Formula & Symmetry & Theory & Result \\
\hline
Rb4K6Tl5Cl15 & P4/mmm & r2SCAN+rVV10 & net magnetic moment μ 0.00 Bohr magnetons per atom \\
LiY3SiSe6S & P21 & r2SCAN+rVV10 & min. optical phonon freq. (Γ point) 49 cm^-1; top of the phonon spectrum at Γ with the LO–TO correction applied 502 cm^-1; mean wavenumber of the polar vibrational modes 113 cm^-1 \\
Pb2V2O7 & P-1 & G0W0 with spin-orbit coupling & theoretical band gap E_g 3.33 eV \\
Li2TlBi3F16 & P2, #3 & r2SCAN & ΔE_f -2.43 eV/atom \\